DFT results

Ca₃Ir [Pm3̄m], (310) slab
functional: PBE
surface energy σ: 0.1 J m-2

cubic BN, doped with 10^18.78 cm⁻³ Be, grown at 900 °C with anion share 1
functional: r2SCAN
remark: an upper limit
log₁₀ of the charge carried by compensating defects in e per cm³: 12